Calculated properties

At the DFT (r2SCAN) level, a neutral Y vacancy (VY) (site 1 of 2) in Y3Sc2InN6 (P-3m1, no. 164) (48-atom simulation cell) (remark: doubtful: the moment doesn't fit the electron count, so bands are partly filled on this k-mesh) shows a cell spin magnetic moment of 2.144 Bohr magnetons and a max. atomic spin moment ms of 0.336 Bohr magnetons.
According to mBEEF, a Re atom occupying a Bi lattice site (ReBi) in GeBi2Te4 (R-3m, no. 166) (substituted fraction x = 1/8) (remark: doubtful: it includes the strain energy of another functional's geometry) has a substitutional energy of 2.53 eV.